formula & space group & case & functional & remark & energy of substitution [eV] \\
\hline
Ti2Mo2Rh & I4/mmm & Mn substituting for Mo, 1 in 10 & r²SCAN & - & 0.8 \\
monoclinic As$_{2}$Se$_{3}$ & - & S at the Se position (site 1 of 3), site fraction 1/24 & rVV10 & - & -0.3 \\
NiAs-type ScTe & - & Sn at the Sc position, site fraction 1/24 & OFR2 & doubtful: it includes the strain energy of another functional's geometry & 2.9 \\
φ-AgIn$_{2}$ & I4/mcm, #140 & Hg at the In position, site fraction 1/16 & PBEsol & - & 0.1 \\
orthorhombic LiSc$_{2}$NbN$_{4}$ (lithium scandium niobium nitride) & Fmm2, #42 & O at the N position (next to 1 Li, 1 Nb and 4 Sc), site fraction 1/16 & r²SCAN & - & -2.7 \\
AlB2-type MoB$_{2}$ & - & Zr at the Mo position, site fraction 1/18 & r²SCAN & - & -2.2 \\
YB4 & P4/mbm & Zr substituting for Y, 1 in 8 & PET-OMAD-S (machine-learned potential) & - & 1.0 \\
orthorhombic Cd$_{4}$Hg$_{2}$S$_{3}$Se$_{3}$ & Pmm2, #25 & I at the Se position (site 1 of 3), site fraction 1/6 & r²SCAN & - & 1.1 \\
monoclinic Sc$_{4}$BiAs$_{2}$ (scandium bismuth arsenide) & P2$_{1}$/m, #11 & Pb at the Bi position, site fraction 1/4 & PBEsol & - & 0.6 \\
Sr3SiO5 & P4/ncc & Rb substituting for Sr (6-fold site), 1 in 12 & r²SCAN & - & 4.7 \\
monoclinic Ti$_{3}$C$_{2}$N & C2/m, #12 & Zr at the Ti position (site 2 of 2), site fraction 1/15 & HSE06 & doubtful: it includes the strain energy of another functional's geometry & 0.6 \\
triclinic CdZnTe$_{2}$ (cadmium zinc telluride) & P1, #1 & Cu at the Zn position (site 1 of 3), site fraction 1/6 & r2SCAN+SOC & doubtful: it includes the strain energy of another functional's geometry & 1.2 \\
orthorhombic Pd$_{3}$B (palladium boride) & Pnma, #62 & Pt at the Pd position (13-fold site), site fraction 1/24 & rev-vdW-DF2 & doubtful: it includes the strain energy of another functional's geometry & 0.0 \\
Ta2Ni2GeSi & Pmc21 & Ga substituting for Si, 1 in 4 & optPBE-vdW & doubtful: it includes the strain energy of another functional's geometry & 0.9 \\
monoclinic MgZn$_{3}$Sn$_{2}$O$_{8}$ (magnesium zinc tin oxide) & C2/m, #12 & F at the O position (next to 1 Mg, 2 Sn and 1 Zn), site fraction 1/16 & r²SCAN & - & 0.8 \\
trigonal Nb$_{3}$TiC$_{2}$Sn$_{2}$ & P3m1, #156 & Al at the Sn position (next to 6 Nb and 6 Sn), site fraction 1/8 & PBEsol & - & -0.2 \\
orthorhombic Hf$_{2}$O (hafnium oxide) & Pnnm, #58 & Cl at the O position, site fraction 1/8 & PBEsol & - & 4.7 \\
orthorhombic Ta$_{2}$VRu$_{5}$ intermetallic & Pbam, #55 & Ti at the vanadium position, site fraction 1/4 & revTPSS & doubtful: it includes the strain energy of another functional's geometry & -0.6 \\
tetragonal Ca$_{2}$Zn$_{4}$Ga$_{3}$Al intermetallic & P$\bar{4}$m2, #115 & Li at the Zn position (site 2 of 3), site fraction 1/16 & PBEsol & - & 0.2 \\
monoclinic BaAg$_{2}$SiSe$_{2}$Te$_{2}$ & C2, #5 & Bi at the Se position, site fraction 1/8 & PBEsol & - & 1.7 \\
antiperovskite Ni$_{3}$ZnN & - & O at the N position, site fraction 1/8 & r²SCAN & - & -0.8 \\
tetragonal Li$_{2}$Ag$_{2}$TiS$_{4}$ (lithium silver titanium sulfide) & I$\bar{4}$2m, #121 & Zr at the Ti position, site fraction 1/4 & HSE06 & - & -0.3 \\
hexagonal Ti$_{4}$AlGeC$_{2}$ & P$\bar{6}$m2, #187 & As at the Ge position, site fraction 1/4 & LDA & doubtful: it includes the strain energy of another functional's geometry & -0.3 \\
Nb2Mo2S3Se5 & P3m1 & Cr substituting for Nb (site 2 of 2), 1 in 6 & PET-OMat-S (machine-learned potential) & doubtful: it includes the strain energy of another functional's geometry & 1.1 \\
Ni3InSn2 & P6/mmm & Ga substituting for In, 1 in 6 & BEEF-vdW & - & -0.1 \\
Zn3Ta2O8 & C2/c & P substituting for O (site 4 of 4), 1 in 16 & HSE06 & - & 5.5 \\
Ir3Co4Ag & P2/m & Fe substituting for Co (site 1 of 3), 1 in 16 & TM & doubtful: it includes the strain energy of another functional's geometry & -0.3 \\
tetragonal Zr$_{2}$N (zirconium nitride) & I4$_{1}$/amd, #141 & As at the N position, site fraction 1/10 & HSE06 & doubtful: it includes the strain energy of another functional's geometry & 3.8 \\
hexagonal Th$_{5}$Pb$_{3}$ intermetallic & P6$_{3}$/mcm, #193 & Zr at the Th position (8-fold site), site fraction 1/20 & PET-OMat-S (machine-learned potential) & - & 0.1 \\
Ba2SrO3 & Fddd & S substituting for O (site 1 of 2), 1 in 12 & MACE-MPA-0 (machine-learned potential) & - & 1.8 \\
cubic SrCu$_{4}$Sn intermetallic & F$\bar{4}$3m, #216 & Mn at the Cu position, site fraction 1/16 & MACE-MPA-0 (machine-learned potential) & - & 0.6 \\
tetragonal La$_{2}$Ni$_{2}$GeSi & P4mm, #99 & In at the Si position, site fraction 1/4 & vdW-DF-cx & doubtful: it includes the strain energy of another functional's geometry & 1.0 \\